DFT-LDA gives Sr2HgGe (Pm-3m) (remark: doubtful) an energy relative to the Fm-3m order of 43.26 meV/atom.
mBEEF gives Ca6SnSiO2 (P4/mmm) (P4/mmm order with 33% unlike pairs) an energy relative to the Fm-3m order of -5.316 meV/atom.